First-principles data

compound & symmetry & method & shear modulus [GPa] & Young's modulus [GPa] \\
\hline
Sn$_2$O$_3$ & Iba2 & r²SCAN+rVV10 & 36 & 84 \\
RePt3 & R-3m & r²SCAN+rVV10 & 106 & 285 \\